At the DFT (r2SCAN) level, MnFe3N5 (space group No. 156) shows an elastic shear modulus of 33 GPa and a Young's modulus (Y) of 89 GPa. According to DFT (r2SCAN), Ba2RuO6 (space group Fm-3m) has an elastic shear modulus of 25 GPa and a Young's modulus (Y) of 66 GPa.